DFT results

monoclinic ordered ZrSnS₃.₅Se₀.₅ [No. 6] was studied in HSE12, where its average electron effective mass equals 0.41 m0.

tetragonal ordered Ba₀.₅Sr₀.₅GeN₂ [No. 82] was studied in r²SCAN, where its average electron effective mass equals 0.32 m0.

Within r²SCAN, K2Cu2Si3C [I4mm] is found to have an average electron effective mass of 0.41 m0.

Within HSE12s, orthorhombic ordered Cd₀.₆Zn₀.₄Se₀.₄Te₀.₆ [No. 44] is found to have an average electron effective mass of 0.11 m0.

monoclinic Sb₂SSeI₂ [No. 6] was studied in rVV10, where its average electron effective mass equals 0.22 m0.

cubic Nb₄CoIr₃Pb₄ [No. 215] was studied in HSE06, where its average electron effective mass equals 0.39 m0.

tetragonal ordered CdSn₀.₅Ge₀.₅P₂ [No. 82] was studied in r²SCAN, where its average electron effective mass equals 0.09 m0.

Within SCAN+rVV10, triclinic ordered SnS₀.₅Se₁.₅ [No. 2] (remark: doubtful) is found to have an average electron effective mass of 0.36 m0.